Compound, Space group, Case, Theory, Remark, Result
LiAu4Sn, F-43m, -, PET-OMat-S (machine-learned potential), -, average volume per atom 20 Å³ per atom
C4H2N10O7, "Pc, No. 7", at a pressure of 1.5 GPa, HSE06+D3(BJ), doubtful: the cell isn't fully relaxed, calculated Eg 3.5 eV